Computed values

| formula | space group | system | functional | result |
|---|---|---|---|---|
| PdCrO2 | C2/m | uniaxially strained by +1.5% along [010] | HSE03 | total magnetic moment per atom 0.0 μB per atom |
| GaBNP | Pmm2 | at the lattice parameters of AlBNP | r2SCAN+rVV10 | average nearest-neighbor distance ⟨d_NN⟩ 1.762 Å; Ga-site bond distance averaged over the first neighbor shell 1.738 Å |